Simulation summary

* Ba3AgCuO5 (C2/c): DFT-HSE06 calculated bandgap 1.48 eV